Simulation summary

Formula	Space group	Case	Functional	Lowest optical phonon frequency at Γ (imaginary shown as negative) [1/cm]
Mo1 Nb5	Cmmm	uniaxially strained by -2.4% along [010]	MACE-MPA-0 (machine-learned potential)	125.1